compound & symmetry & theory & enthalpy of formation [eV/atom] \\
\hline
CsCaFe4As4 & P4/mmm & r2SCAN meta-GGA & -0.47 \\
Te5O4F22 & I4/mmm & r2SCAN meta-GGA & -1.95 \\
tetragonal Cu$_2$ZnSiTe$_4$ & I$\bar{4}$ & r2SCAN+rVV10 & -0.21 \\
monoclinic Ca$_2$YTaO$_6$ & P2$_1$/c & DFT (PBE) & -3.19 \\
monoclinic FeV$_2$Se$_4$ & Cm & r2SCAN meta-GGA & -0.82 \\
monoclinic Pd$_3$S$_4$Cl$_2$ & C2/m & rev-vdW-DF2 & -0.41 \\
ThRu2Si2 & I4/mmm & r2SCAN meta-GGA & -0.99 \\
Sr2Cu2O5 & P4/mmm & r2SCAN meta-GGA & -1.71 \\
hexagonal molybdenum trifluoride (MoF$_3$) & P$\bar{6}$2c & r2SCAN meta-GGA & -2.51 \\
monoclinic zirconyl fluoride (ZrOF$_2$) & C2/m & DFT (PBE) & -3.61 \\
rhombohedral Co$_9$Ga$_8$Ge$_2$ & R$\bar{3}$m & r2SCAN meta-GGA & -0.14 \\
triclinic Y$_4$Hf$_3$O$_{12}$ & P$\bar{1}$ & r2SCAN meta-GGA & -3.88 \\